Relaxed structures from a DFT study of RuCpEt(CO)2 adsorbed on W(110), with half a layer of O in threefold hollows (2×1)

They can include metastable forms and reference structures, such as a clean host or a free molecule. Learned potentials proposed many of the starting structures, and made any amorphous part.

A slab (C9H10O10RuW64), relaxed in r2SCAN+rVV10 with the first 32 atoms held:
94
Lattice="10.9511 0 0 -3.6504 10.3248 0 0 0 29" pbc="T T F"
W 0.913 1.291 5
W 3.65 1.291 5
W 6.388 1.291 5
W 9.126 1.291 5
W 0 3.872 5
W 2.738 3.872 5
W 5.476 3.872 5
W 8.213 3.872 5
W -0.913 6.453 5
W 1.825 6.453 5
W 4.563 6.453 5
W 7.301 6.453 5
W -1.825 9.034 5
W 0.913 9.034 5
W 3.65 9.034 5
W 6.388 9.034 5
W 0 0 7.235
W 2.738 0 7.235
W 5.476 0 7.235
W 8.213 0 7.235
W -0.913 2.581 7.235
W 1.825 2.581 7.235
W 4.563 2.581 7.235
W 7.301 2.581 7.235
W -1.825 5.162 7.235
W 0.913 5.162 7.235
W 3.65 5.162 7.235
W 6.388 5.162 7.235
W -2.738 7.744 7.235
W 0 7.744 7.235
W 2.738 7.744 7.235
W 5.476 7.744 7.235
W 3.639 1.313 9.447
W 2.719 3.88 9.433
W 1.798 6.455 9.432
W 0.899 9.058 9.441
W 0.917 1.319 9.479
W 6.393 1.292 9.501
W 9.114 1.29 9.466
W -0.029 3.892 9.503
W 5.473 3.876 9.489
W 8.202 3.883 9.473
W -0.938 6.485 9.514
W 4.556 6.456 9.474
W 7.304 6.467 9.506
W 3.649 9.036 9.495
W 6.391 9.031 9.495
W -1.84 9.062 9.524
W 4.463 2.643 11.645
W 3.51 5.216 11.613
W 2.623 7.822 11.618
W 5.4 0.087 11.651
W 10.876 0.097 11.662
W 1.837 2.549 11.698
W 7.327 2.528 11.718
W 9.96 2.677 11.655
W 0.925 5.135 11.689
W 6.346 5.089 11.678
W 0.013 7.728 11.677
W 5.425 7.658 11.731
W -0.892 10.306 11.69
W 9.014 5.217 11.78
W 4.599 10.302 11.756
W 8.034 7.788 11.943
O 4.907 5.96 12.832
O 1.415 0.94 12.876
O 6.808 0.894 12.88
O 0.42 3.473 12.858
O 5.909 3.452 12.853
O -0.31 6.129 12.877
O 3.987 8.589 12.856
O -1.221 8.723 12.894
C 6.759 8.972 13.413
O 6.118 10.112 13.505
C 8.124 6.346 13.683
O 8.516 5.187 13.912
Ru 7.045 7.579 14.665
H -2.035 9.512 14.702
H 4.095 7.254 14.906
H 5.569 4.999 14.983
H -0.665 7.475 15.146
C 4.963 7.088 15.522
C -2.318 8.823 15.487
C 5.75 5.895 15.557
C -1.131 8.024 15.966
H -2.791 9.401 16.281
C 5.562 8.035 16.385
H -0.373 8.7 16.383
C 6.819 6.098 16.466
H 5.223 9.045 16.559
H 7.603 5.393 16.691
H -1.385 7.301 16.745
C 6.714 7.42 16.959
H 7.396 7.883 17.653
